1. InTe (R3m, No. 160): PBE+D3(BJ) mass per unit volume 5.792 g/cm3, mean distance to the closest neighbouring atom 2.815 angstrom, unit-cell edge length a 4.307 angstrom, cell length c 25.96 angstrom, average nearest-neighbor distance at the 3-coordinate Te site 2.852 angstrom; vs lab value: InTe (I4/mcm): density 6.29 g/cm³ (298 K)
2. Nb2TaHfSi4 (Pmmm, No. 47): DFT (PBE) mass per unit volume 8.393 g/cm3, mean distance to the closest neighbouring atom 2.618 angstrom, unit-cell edge length a 3.625 angstrom, lattice constant b 4.716 angstrom, cell length c 7.610 angstrom, average nearest-neighbor distance at the 12-coordinate Nb site 2.877 angstrom
3. ordered Ga0.5In0.5Bi (P3m1, No. 156): DFT (PBE) mass per unit volume 6.820 g/cm3, mean distance to the closest neighbouring atom 2.839 angstrom, unit-cell edge length a 4.684 angstrom, cell length c 7.720 angstrom, average nearest-neighbor distance at the 4-coordinate In site 2.928 angstrom
4. MoW2TaS8 (P-6m2, No. 187): PBE+D3(BJ) mass per unit volume 7.044 g/cm3, mean distance to the closest neighbouring atom 2.420 angstrom, unit-cell edge length a 3.190 angstrom, cell length c 24.10 angstrom, average nearest-neighbor distance at the 6-coordinate Ta site 2.443 angstrom
5. ZrSi2O6 (C222, No. 21): DFT-LDA mass per unit volume 2.697 g/cm3, mean distance to the closest neighbouring atom 1.641 angstrom, unit-cell edge length a 5.126 angstrom, lattice constant b 9.821 angstrom, cell length c 5.954 angstrom, average nearest-neighbor distance at the 4-coordinate Zr site 1.934 angstrom
6. SnSrS2 (P21/c, No. 14): DFT-LDA mass per unit volume 4.571 g/cm3, mean distance to the closest neighbouring atom 2.675 angstrom, unit-cell edge length a 5.829 angstrom, lattice constant b 11.54 angstrom, cell length c 5.868 angstrom, conventional-cell β 95.17 deg
7. WSeTe (P-6m2, No. 187): PBE+D3(BJ) mass per unit volume 9.887 g/cm3, mean distance to the closest neighbouring atom 2.629 angstrom, unit-cell edge length a 3.380 angstrom, cell length c 13.26 angstrom, average nearest-neighbor distance at the 6-coordinate W site 2.629 angstrom
8. MoTaHfC3 (P-3m1, No. 164), P-3m1 order with 33% unlike pairs: r2SCAN meta-GGA mass per unit volume 12.09 g/cm3, mean distance to the closest neighbouring atom 2.229 angstrom, unit-cell edge length a 3.169 angstrom, cell length c 15.52 angstrom